We ran LDA on Na₂AlI₃ (Immm, No. 71) and found that its formation energy is -1.13 eV per atom.